Compound & Symmetry & System & Theory & Remark & Result \\
\hline
Ta3N5 & Imm2 & -1.5% biaxial strain in the (001) plane & PET-OMAD-S+D3(BJ) (machine-learned potential) & - & strain energy per atom 8.413 meV per atom; half-trace of the in-plane stress tensor (compression negative) -8.314 GPa \\
W2MoSi6 & C222 & +0.5% biaxial strain in the (001) plane & PET-OMAD-S+D3(BJ) (machine-learned potential) & - & strain energy per atom 0.860 meV per atom; half-trace of the in-plane stress tensor (compression negative) 2.098 GPa \\
ScAlO$_3$ & C2/m & +4.5% biaxial (001) strain at constant perpendicular cell length & PET-OMat-S (machine-learned potential) & - & strain energy per atom 49.29 meV per atom; half-trace of the in-plane stress tensor (compression negative) 13.70 GPa \\
cubic Ag$_2$O & - & +1.6% biaxial (001) strain at constant perpendicular cell length & DFT (LDA) & - & strain energy per atom 5.200 meV per atom; half-trace of the in-plane stress tensor (compression negative) 2.957 GPa \\
Pb$_7$SSe$_3$Te$_3$ & Cm & +1.5% [100]/[010] shear strain & DFT (LDA) & doubtful: the cells may differ in a second way, such as a distortion that only some of them made, so their differences needn't come from the stated change & strain energy per atom -1.348 meV per atom; shear stress 0.215 GPa \\
kesterite Cu$_2$ZnSnSe$_4$ & - & uniaxial strain ∥ [110]: +1% & DFT (PBEsol) & - & strain energy per atom 0.477 meV per atom; σ$_{uniaxial}$ (tensile > 0) 0.708 GPa \\
trigonal Zn3SSeTe & P3m1 & -0.75% (0001) biaxial strain & PET-OMat-S (machine-learned potential) & - & strain energy per atom 0.898 meV per atom; half-trace of the in-plane stress tensor (compression negative) -0.806 GPa \\
B$_2$NP & Cm & uniaxial strain ∥ [001]: +2.4% & PBEsol+D3(BJ) & - & strain energy per atom 6.190 meV per atom; σ$_{uniaxial}$ (tensile > 0) 9.145 GPa \\